transition-state theory on rev-vdW-DF2//r2SCAN+rVV10 predicts that the reaction O-[C3H9Si]* + ZrCp(NMe2)3 → O-Zr(C5H5)(NMe2)2* + [C3H9Si]NMe2 (ZrCp(NMe2)3 = (cyclopentadienyl)tris(dimethylamido)zirconium) at a full inhibitor layer of (dimethylamino)trimethylsilane (bound by SiMe3(NMe2) + H* → SiC3H9* + C2H7N; 2.5 per nm²) on amorphous HfO<sub>2</sub> with 6.7 OH/nm² (1.19 nm² cell, gas at 10 Pa) (remark: not checked against measurements; a higher saddle may lie on the way; from a constrained structure, not a true saddle; one patch of a glass that a learned potential made; with estimated vibrations) has a lg(k/s⁻¹) for the reaction starting from the adsorbed state, 250 °C of -18.2.